DFT results

Formula, Space group, System, Theory, Remark, Result
AgScTe₂, #160, -, AM05, -, calculated largest E_g near the Fermi energy 0.294 eV; calculated energy gap between occupied and unoccupied states 0.294 eV
Ba2MnReO6, I4/mmm, "neutral Ba vacancy, 30-atom cell, from the pure elements", DFT-HSE06, doubtful: it includes the strain energy of another functional's geometry, formation energy E_f 4.8 eV